compound	symmetry	system	functional	remark	highest zone-center phonon [cm⁻¹]
Zn2CsBO3Cl2	R32	-1% (0001) biaxial strain	r²SCAN	without LO-TO splitting	1272